First-principles data

* YMg₅Rh₆ (space group No. 65): DFT (r2SCAN) interband ε2 at 3 eV 8.3, interband ε2 at 5 eV 6.7
* Mg₃MoO₆ (space group No. 148): r2SCAN shifted to the HSE06 gap ordinary refractive index at 589 nm 2.23, c-axis refractive index at 589 nm 2.19